Computed values

An inhibitor layer of 1-hexene (bound by BuCHCH2 + H* → C6H13*) on a-SiO₂ with an OH site density of 4.1 sites/nm² (supercell area of 1.45 nm²) was studied in r²SCAN+rVV10 (remark: this method missed its lab check on layers' densities and losses; one patch of a glass that a learned potential made; the slab has a lower form; this layer may not form), where its maximum coverage before sites run out or added molecules gain over 0.6 eV less than the first equals 3.4 molecules per nm².

Within optB88-vdW//r²SCAN+rVV10, an inhibitor layer of 1,2,4-triazole (bound by triazole + OH* → C2H2N3* + H2O) on amorphous Al2O3 with 7.2 OH per nm² (1.11 nm² cell) (remark: r2SCAN+rVV10 missed its lab check on layers' densities and losses; another form might fill its gaps; one patch of a glass that a learned potential made; sensitive to the site; some protons have moved; the slab has a lower form) is found to have a maximum coverage before sites run out or added molecules gain over 0.6 eV less than the first of 2.7 molecules per nm².

An inhibitor layer of pyridine (bound by pyridine → C5H4N* + ½ H2) on bare Cu(111) (1.48 nm² cell) was studied in RPBE//r²SCAN+rVV10 (remark: r2SCAN+rVV10 missed its lab check on layers' densities and losses; the full layer is unfavourable at 200 °C and 100 Pa), where its maximum coverage before sites run out or added molecules gain over 0.5 eV less than the first equals 3.4 molecules per nm².